DFT results

[transition-state theory on rev-vdW-DF2//r2SCAN+rVV10 (no better than guessing on published processes)] bare Cu(100) surface relative to amorphous SiO₂ with 4.1 OH nm⁻², initial uptake of HfCl4 after the inhibitor (dimethylamino)trimethylsilane (100 Pa; a full layer wherever it stays), at 10 Pa precursor (remark: this method missed its lab check on sticking probabilities; first steps on ideal surfaces, not a film's selectivity; one patch of a glass that a learned potential made; the limits are for a further step that takes 1 s or no time; the slab has a lower form; this approach missed its lab check on selectivity; uptake on Cu(100) is rough; uptake on SiO2 may be too high): lower bound on the uptake rate on Cu(100) relative to that on SiO₂ at 150 °C, as log10 = 9.9, lower bound on the uptake rate on Cu(100) relative to that on SiO₂ at 250 °C, as log10 = 5.9, upper bound on log10 of the uptake-rate ratio, Cu(100) to SiO₂, at 150 °C = 16.5, upper bound on log10 of the uptake-rate ratio, Cu(100) to SiO₂, at 250 °C = 14.3